DFT results

a-InGaZnO4 at a low density of 4.75 g/cm³, Ga atom (neighbours O at 1.79, 1.82, 1.82 and 1.92 Å; nearest metal Zn at 2.94 Å; 2.55 Å from the defect) at interstitial H (charge +1; as a hydroxyl; nearest metals Ga at 2.6 Å, In at 2.8 Å, Ga at 2.9 Å, Zn at 3.0 Å and Zn at 3.4 Å) by HSE06 ΔSCF on r²SCAN geometries (remark: not checked against measurements; a learned potential made the glass; without the cell's charged background, about 0.2 eV higher per unit of positive charge) → core-level Ga 2p binding-energy shift (relative to its element's mean in the defect-free film) 0.54 eV